First-principles data

| compound | symmetry | system | functional | remark | result |
|---|---|---|---|---|---|
| MnFe3Co3Pt | P4mm | -3% biaxial strain in the (001) plane, other dimensions held | LDA | not the ground state; doubtful | electronic density of states near the Fermi level (within about 0.2 eV) 1.204 states/eV per atom; electron spin polarization in an energy window around E$_{F}$ 18.11 %; largest local spin magnetic moment μ$_{spin}$ 2.002 Bohr magnetons; MAE per atom (> 0 for easy axis) 0.247 meV/atom; K$_{u}$ 3.968 MJ/m³; M$_{orb}$ for the most magnetic atomic species 0.087 Bohr magnetons |
| tetragonal PtCd$_{3}$ | #139 | - | r2SCAN+SOC | - | electronic density of states near the Fermi level (within about 0.2 eV) 0.280 states/eV per atom; average v$_{F}$ 9.989 10⁵ m/s |
| rhombohedral VCo$_{5}$Al$_{2}$ | #166 | - | PBEsol | doubtful | electronic density of states near the Fermi level (within about 0.2 eV) 0.901 states/eV per atom; electron spin polarization in an energy window around E$_{F}$ -32.77 % |
| LaPdAl5 | P4/mmm | - | r2SCAN | - | electronic density of states near the Fermi level (within about 0.2 eV) 0.372 states/eV per atom; arithmetic mean of the Voigt and Reuss shear moduli 58.45 GPa; E$_{VRH}$ 142.5 GPa; elastic tensor component C$_{11}$ 181.0 GPa; elastic tensor component C$_{12}$ 28.54 GPa; elastic tensor component C$_{13}$ 38.75 GPa |
| hexagonal dicobalt silicide | #194 | - | r2SCAN | - | electronic density of states near the Fermi level (within about 0.2 eV) 0.752 states/eV per atom |
| TaFe7 | Fm-3m | on the lattice of TaPd7 | r2SCAN | - | electronic density of states near the Fermi level (within about 0.2 eV) 1.012 states/eV per atom; electron spin polarization in an energy window around E$_{F}$ -63.62 %; largest local spin magnetic moment μ$_{spin}$ 3.174 Bohr magnetons |
| cubic DyAuPd$_{4}$ | #216 | - | PBEsol | doubtful | electronic density of states near the Fermi level (within about 0.2 eV) 1.893 states/eV per atom |
| rhombohedral Sc$_{4}$CdCu$_{2}$Zn | #166 | +1.5% biaxial strain in (0001), no Poisson relaxation | PBEsol | - | electronic density of states near the Fermi level (within about 0.2 eV) 0.894 states/eV per atom; elastic strain energy 5.243 meV/atom; average in-plane stress (tensile positive) 2.972 GPa |